Computed values

Calculations on the orthorhombic Al₂La₂Ge(1 0 0) surface (space group #63) (4.1 Å film) with HSE06 (remark: doubtful: the cells may differ in a second way, such as a distortion that only some of them made, so their differences needn't come from the stated change) yield an electron work function of 3.07 eV.